{"formula": "MgPb", "sg": "Pmma", "xc": "revPBE", "remark": "doubtful", "density of states within about 0.2 eV of the Fermi energy [states/eV per atom]": 0.420}
{"formula": "ordered Zr0.5Ti0.5Si", "sg": "Pmn2_1", "case": "under 2.5 GPa pressure", "xc": "DFT-PBE", "first-shell Si bond distance (max.) [Å]": 2.932, "relative volume change [%]": -1.680}
{"formula": "Ga2TeSe", "sg": "R3m", "case": "-2.25% biaxial strain in the (0001) plane", "xc": "PBE+D3(BJ)", "lattice parameter a [Å]": 3.849, "unit-cell parameter c [Å]": 24.66, "ρ_calc [g/cc]": 5.448, "nearest-neighbor distance averaged over all atoms [Å]": 2.498, "shortest Se–neighbor distance in the first coordination shell [Å]": 2.503, "first-shell Se bond distance (max.) [Å]": 2.503}
{"formula": "SnO2", "sg": "P3_221", "xc": "SevenNet-0 (machine-learned potential)", "Hill shear modulus [GPa]": 7.90, "aggregate Young's modulus Y (VRH) [GPa]": 20.85, "elastic stiffness c11 [GPa]": 25.40, "elastic stiffness c12 [GPa]": 15.18, "elastic stiffness c13 [GPa]": 12.04, "elastic stiffness c33 [GPa]": 49.78, "expt.": "SnO2 (P42/mnm): Young's modulus = 263 GPa (298 K); SnO2 (rutile, P42/mnm): shear modulus = 101.8 GPa"}